Within r2SCAN+rVV10, monoclinic C<sub>15</sub>H<sub>12</sub>BrN<sub>3</sub>O in P2<sub>1</sub> is found to have an E<sub>f</sub> of 0.02 eV atom⁻¹. cubic Sc<sub>6</sub>Ni<sub>16</sub>Al<sub>7</sub> in Fm-3m was studied in r²SCAN, where its E<sub>f</sub> equals -0.60 eV atom⁻¹. Within r2SCAN+rVV10, CuGa2Se3I in Cm is found to have an E<sub>f</sub> of -0.57 eV atom⁻¹. trigonal MgHgTe<sub>2</sub> in P3m1 was studied in r2SCAN+rVV10, where its E<sub>f</sub> equals -0.52 eV atom⁻¹. Within r2SCAN+rVV10, Ba2Rh in P-3m1 is found to have an E<sub>f</sub> of -0.14 eV atom⁻¹. monoclinic ZrTi<sub>3</sub>Rh<sub>6</sub> in P2<sub>1</sub>/m was studied in r²SCAN, where its E<sub>f</sub> equals -0.84 eV atom⁻¹. Within r2SCAN+rVV10, Hf1 Rb1 Se3 in C2/m, No. 12 is found to have an E<sub>f</sub> of -1.36 eV atom⁻¹. rhombohedral PdTcF<sub>6</sub> in R-3 was studied in r²SCAN, where its E<sub>f</sub> equals -2.09 eV atom⁻¹. Within r2SCAN+U, triclinic Bi<sub>2</sub>FePd<sub>3</sub>O<sub>8</sub> in P-1 is found to have an E<sub>f</sub> of -1.12 eV atom⁻¹. monoclinic FeSe<sub>3</sub>O<sub>9</sub> in Cc was studied in r2SCAN+U, where its E<sub>f</sub> equals -0.82 eV atom⁻¹. Within r2SCAN+rVV10, monoclinic K<sub>5</sub>EuTaP<sub>4</sub> in Cc is found to have an E<sub>f</sub> of -0.77 eV atom⁻¹. Within r2SCAN+rVV10, cubic Fr<sub>2</sub>DyAgCl<sub>6</sub> in Fm-3m is found to have an E<sub>f</sub> of -2.22 eV atom⁻¹. Within r2SCAN+U+rVV10, KFe2PdCl8 in C2/m is found to have an E<sub>f</sub> of -1.11 eV atom⁻¹. monoclinic C<sub>17</sub>H<sub>15</sub>NS in P2<sub>1</sub> was studied in r2SCAN+rVV10, where its E<sub>f</sub> equals 0.00 eV atom⁻¹. Within r²SCAN, Cs3ReH8 in I-42m is found to have an E<sub>f</sub> of -0.31 eV atom⁻¹. Gd5Fe2B6 in R-3m was studied in r²SCAN, where its E<sub>f</sub> equals -0.41 eV atom⁻¹. triclinic Pd<sub>4</sub>Pt<sub>2</sub>Ga in P1 was studied in r²SCAN, where its E<sub>f</sub> equals -0.29 eV atom⁻¹. CuMnAm2O6 in P21/c was studied in r2SCAN+U, where its E<sub>f</sub> equals -2.43 eV atom⁻¹. hexagonal YAuZn in P6<sub>3</sub>/mmc was studied in r²SCAN, where its E<sub>f</sub> equals -0.74 eV atom⁻¹. Within r²SCAN, tetragonal K<sub>4</sub>Ge<sub>9</sub>O<sub>20</sub> in I4<sub>1</sub>/a is found to have an E<sub>f</sub> of -1.92 eV atom⁻¹. Within r²SCAN, cubic ScIr<sub>2</sub>Al in Fm-3m is found to have an E<sub>f</sub> of -1.09 eV atom⁻¹. Within r2SCAN+rVV10, RbNCl in P21/c is found to have an E<sub>f</sub> of -1.48 eV atom⁻¹. triclinic Rb<sub>3</sub>GePSe<sub>7</sub> in P-1 was studied in r2SCAN+rVV10, where its E<sub>f</sub> equals -0.81 eV atom⁻¹. monoclinic AgBiMgTe<sub>3</sub> in P2<sub>1</sub>/m was studied in r2SCAN+rVV10, where its E<sub>f</sub> equals -0.38 eV atom⁻¹. AlOCl in Pca21 was studied in r2SCAN+rVV10, where its E<sub>f</sub> equals -2.66 eV atom⁻¹. Measurements on AlOCl (orthorhombic) find a formation enthalpy of -793.3 kJ/mol (298 K). Within r2SCAN+rVV10, Cl8 Li2 Rb1 Ru1 in P-1, No. 2 is found to have an E<sub>f</sub> of -1.41 eV atom⁻¹. Within r2SCAN+rVV10, orthorhombic BaLa<sub>2</sub>Se<sub>4</sub> in Cmcm is found to have an E<sub>f</sub> of -2.34 eV atom⁻¹. Li2AgAsS4 in I-42m was studied in r²SCAN, where its E<sub>f</sub> equals -0.69 eV atom⁻¹. monoclinic KAm<sub>2</sub>NbO<sub>6</sub> in C2/m was studied in r²SCAN, where its E<sub>f</sub> equals -3.02 eV atom⁻¹. Within r²SCAN, rhombohedral La<sub>3</sub>Ir<sub>8</sub>In in R3m is found to have an E<sub>f</sub> of -0.57 eV atom⁻¹. tetragonal TiAu in P4/mmm was studied in r²SCAN, where its E<sub>f</sub> equals -0.43 eV atom⁻¹. trigonal AgPtIO<sub>6</sub> in P-31c was studied in r²SCAN, where its E<sub>f</sub> equals -0.38 eV atom⁻¹.